Calculated properties

Sn2CdMgSi4O12 (space group C2) was studied in r2SCAN, where its average distance d_avg from Cd to the 6 nearest atoms equals 2.292 Å and its average distance d_avg from Mg to the 6 nearest atoms equals 2.151 Å. ZnCd3Sn2O8 (space group Pm) was studied in PBEsol, where its average distance d_avg from Cd to the 6 nearest atoms equals 2.333 Å and its average distance d_avg from Zn to the 6 nearest atoms equals 2.205 Å.